Computed values

When Mo((CH3)3CN)2Cl2* -> Mo((CH3)3CN)Cl2* + (CH3)3CN* on Mo(110) with 6.8×10¹⁴ Cl cm⁻² preadsorbed (1.75 nm² surface supercell) is calculated with rev-vdW-DF2, the d(Mo–N) at the transition state for the bond being cleaved is 2.58 angstrom, the ν_imag of the transition state (magnitude, slab frozen) is 155 cm-1, the Bader charge on the adsorbate in the transition state (net) is -1.10 e and the zero-point energy correction to the forward activation energy is -0.02 eV. When the reaction Mo(N(CH3)2)4(NH)* + H* → Mo(N(CH3)2)3(NH)* + HN(CH3)2* on Mo/N-terminated β-Mo2N(001) is calculated with rev-vdW-DF2, the d(Mo–N) at the transition state for the bond being cleaved is 3.17 angstrom, the forming N-H bond distance at the TS is 1.41 angstrom, the ν_imag of the transition state (magnitude, slab frozen) is 1122 cm-1, the Bader charge on the adsorbate in the transition state (net) is -1.19 e and the zero-point energy correction to the forward activation energy is 0.00 eV. When the reaction Mo(N(CH3)2)4* → Mo(N(CH3)2)3* + N(CH3)2* on Mo/Si-terminated tetragonal MoSi2(110) is calculated with rev-vdW-DF2, the d(Mo–N) at the transition state for the bond being cleaved is 3.86 angstrom, the ν_imag of the transition state (magnitude, slab frozen) is 205 cm-1, the Bader charge on the adsorbate in the transition state (net) is -0.49 e and the zero-point energy correction to the forward activation energy is -0.05 eV.